Calculated properties

When the dissociation of adsorbed Al(CH3)3 into adsorbed Al(CH3)2 and CH3 on Al-terminated RuAl(100) with 13.0 preadsorbed F atoms per nm² (1.07 nm² cell) is calculated with rev-vdW-DF2 (remark: this method missed its lab check on clean surfaces' barriers; the surface itself rearranges; the layer rearranges into a higher form than its reference, and a lower one may exist; any barrier to entering the layer is left out; an earlier saddle may be higher), the energy of the transition state relative to the gas-phase reactant is -0.94 eV.
We ran RPBE//rev-vdW-DF2 on CH3CH2I(ads) → CH3CHI(ads) + H(ads) on Ir(111) at a PF3 precoverage of 2.9 nm⁻² (1.03 nm² cell) (remark: any barrier to entering the layer is left out; further bonds break past the saddle) and found that its energy of the transition state relative to the gas-phase reactant is 1.22 eV.
We ran RPBE//rev-vdW-DF2 on the reaction Rh(CH2CHCH2)(CO)2* → Rh(CH2CHCH)(CO)2* + H* on Rh(211) precovered with 7.5 CO per nm² (1.07 nm² cell) (remark: the barrier may be too high, as the path starts above the reactants' lowest state; the layer rearranges into a higher form than its reference, and a lower one may exist) and found that its energy of the transition state relative to the gas-phase reactant is 1.81 eV.
When the reaction Si3H8* → SiH3SiHSiH3* + H* on Si-terminated NbSi2(10-12) precovered with 7.8 CH3O per nm² (1.53 nm² cell) is calculated with rev-vdW-DF2 (remark: this method missed its lab check on clean surfaces' barriers; the surface itself rearranges; the barrier may be too low, as DFT didn't follow the whole path), the energy of the transition state relative to the gas-phase reactant is 1.60 eV.
When the reaction Ru(CH3)Cp(CO)2* → RuCp(CO)2* + CH3* on Ru(0001) precovered with 6.3 CH3 per nm² (1.59 nm² cell) is calculated with optB88-vdW//rev-vdW-DF2 (remark: the same calculation in rev-vdW-DF2 missed its lab check on clean surfaces' barriers; the layer rearranges into a higher form than its reference, and a lower one may exist; the search may have missed a lower arrangement of the layer; any barrier to entering the layer is left out), the energy of the transition state relative to the gas-phase reactant is -0.51 eV.
When the reaction CO* → C* + O* on Si-terminated TaSi2(10-12) precovered with 5.9 O per nm² (1.53 nm² cell) is calculated with RPBE//rev-vdW-DF2 (remark: the barrier may be too high, as the path starts above the reactants' lowest state; the surface itself rearranges; any barrier to entering the layer is left out), the energy of the transition state relative to the gas-phase reactant is 0.48 eV.
When N2H4(ads) → NH2NH(ads) + H(ads) on Mo(110) at a C6H6 precoverage of 1.1 nm⁻² (1.75 nm² cell) is calculated with r2SCAN+rVV10//rev-vdW-DF2 (remark: the same calculation in rev-vdW-DF2 missed its lab check on clean surfaces' barriers; any barrier to entering the layer is left out), the energy of the transition state relative to the gas-phase reactant is -1.17 eV.
We ran RPBE//rev-vdW-DF2 on the reaction PtCl2(CO)2* → PtCl2(CO)* + CO* on Si-terminated PtSi(011) (axes b < a < c) precovered with 15.8 Si per nm² (1.58 nm² cell) (remark: the search may have missed a lower arrangement of the layer; only an estimate, as no saddle converged) and found that its energy of the transition state relative to the gas-phase reactant is 0.33 eV.
When the SiH3OCH3* → CH3O* + SiH3* step on the Si-terminated ZrSi2(021) slab (bulk axes ordered c < a < b) is calculated with RPBE//rev-vdW-DF2, the energy of the transition state relative to the gas-phase reactant is 0.33 eV.
We ran RPBE//rev-vdW-DF2 on the reaction Ti(N(CH3)2)2Cl2* → Ti(N(CH3)2)2Cl* + Cl* on Al-terminated Al3Ti(110) precovered with 17.1 Al per nm² (1.4 nm² cell) and found that its energy of the transition state relative to the gas-phase reactant is 0.84 eV and its energy of the transition state less that on the clean surface, both relative to the gas is 0.61 eV.
When the reaction SiH2I2* → SiHI2* + H* on Ni/Si-terminated NiSi(111) precovered with 7.8 Ni per nm² (1.16 nm² cell) is calculated with r2SCAN+rVV10//rev-vdW-DF2 (remark: the same calculation in rev-vdW-DF2 missed its lab check on clean surfaces' barriers; the path may rise further; only an estimate, as no saddle converged; further bonds break past the saddle; the top lies below the separated reactants or products), the energy of the transition state relative to the gas-phase reactant is -4.21 eV.
When the reaction Co(Me-amd)2* → Co(CH3NC(CH2)NCH3)(Me-amd)* + H* on Si-terminated CoSi2(111) precovered with 2.7 N(CH3)2 per nm² (1.49 nm² cell, Me-amd: N,N'-dimethylacetamidinate) is calculated with optB88-vdW//rev-vdW-DF2 (remark: the same calculation in rev-vdW-DF2 missed its lab check on clean surfaces' barriers), the energy of the transition state relative to the gas-phase reactant is -2.35 eV and the energy of the transition state less that on the clean surface, both relative to the gas is 0.93 eV.
When the reaction H2* → 2 H* on Si-terminated C54-TiSi2(111) precovered with 17.6 H per nm² (1.36 nm² cell) is calculated with rev-vdW-DF2 (remark: this method missed its lab check on clean surfaces' barriers; the layer has a lower arrangement that the search missed; the barrier may be too high, as the path starts above the reactants' lowest state; the surface itself rearranges; the layer rearranges into a higher form than its reference, and a lower one may exist; the search may have missed a lower arrangement of the layer; may include a further rebuilding of the surface; DFT didn't follow the whole path), the energy of the transition state relative to the gas-phase reactant is 0.51 eV.
When the reaction Si2H6* → 2 SiH3* on Ru/Si-terminated CsCl-type RuSi(110) precovered with 7.2 Cl per nm² (0.97 nm² cell) is calculated with r2SCAN+rVV10//rev-vdW-DF2 (remark: the same calculation in rev-vdW-DF2 missed its lab check on clean surfaces' barriers; the surface itself rearranges; the layer rearranges into a higher form than its reference, and a lower one may exist; any barrier to entering the layer is left out), the energy of the transition state relative to the gas-phase reactant is -1.19 eV.
We ran RPBE//rev-vdW-DF2 on the dissociation of adsorbed SiH3CH3 into adsorbed CH3 and SiH3 on mixed Co/Si-terminated CoSi(100) precovered with 20.5 cobalt atoms per nm² (1.17 nm² cell) (remark: the path may rise further; only an estimate, as no saddle converged; further bonds break past the saddle) and found that its energy of the transition state relative to the gas-phase reactant is -0.59 eV.
We ran optB88-vdW//rev-vdW-DF2 on the reaction Cu(P(CH3)3)(acac)* → Cu(acac)* + P(CH3)3* on Al-terminated θ-CuAl2(001) precovered with 16.4 H per nm² (1.83 nm² cell, acac: acetylacetonate) (remark: the same calculation in rev-vdW-DF2 missed its lab check on clean surfaces' barriers; the saddle has no imaginary mode on a rigid slab; the surface itself rearranges; the layer rearranges into a higher form than its reference, and a lower one may exist; may include a further rebuilding of the surface) and found that its energy of the transition state relative to the gas-phase reactant is -1.32 eV.